H2 O2 Sr1 (space group Pnma, No. 62), hole trapped by its own lattice distortion; DFT (r2SCAN); trapping energy: 1.03 eV; level above valence band: 2.77 eV; distortion energy: 1.74 eV; hopping barrier: 0.35 eV
Ag2 Ga2 S3 Te1 (space group C2, No. 5), small electron polaron; DFT (r2SCAN) (remark: no self-trapped carrier was found); trapping energy: 0.00 eV
Al1 Ga1 Se5 Sr2 (space group Cmc2₁, No. 36), small electron polaron; r2SCAN+rVV10 (remark: no self-trapped carrier was found); trapping energy: 0.00 eV
Cs2 Ni3 S4 (space group P6₃/mmc, No. 194), hole trapped by its own lattice distortion; r2SCAN+rVV10; trapping energy: 0.08 eV; level above valence band: 0.31 eV; distortion energy: 0.23 eV
Ba2 P2 S6 (space group P2₁/c, No. 14), hole trapped by its own lattice distortion; r2SCAN+rVV10; trapping energy: 0.21 eV; level above valence band: 0.91 eV; distortion energy: 0.70 eV
AgMoO2(PO4) (space group P21/c), self-trapped hole; DFT (r2SCAN); trapping energy: 0.62 eV; level above valence band: 1.38 eV; distortion energy: 0.76 eV; hopping barrier: 0.28 eV
Ca2SnO4 (space group Pbam), self-trapped electron; DFT (r2SCAN) (remark: no self-trapped carrier was found); trapping energy: 0.00 eV
CaSe2O5 (space group Pbca), self-trapped electron; DFT (r2SCAN); trapping energy: 1.71 eV; level below conduction band: 3.54 eV; distortion energy: 1.83 eV; hopping barrier: 0.89 eV
Mg1 Mo3 S4 (space group P1̄, No. 2), hole trapped by its own lattice distortion; DFT (r2SCAN) (remark: no self-trapped carrier was found); trapping energy: 0.00 eV
Ca1 O4 W1 (space group I4₁/a, No. 88), small electron polaron; DFT (r2SCAN); trapping energy: 0.81 eV; level below conduction band: 1.87 eV; distortion energy: 1.06 eV; hopping barrier: 0.31 eV
Cd4BeS5 (space group I-4), self-trapped electron; DFT (r2SCAN) (remark: no self-trapped carrier was found); trapping energy: 0.00 eV
In2 Mo1 O6 (space group P4₂/mnm, No. 136), small electron polaron; DFT (r2SCAN) (remark: no self-trapped carrier was found); trapping energy: 0.00 eV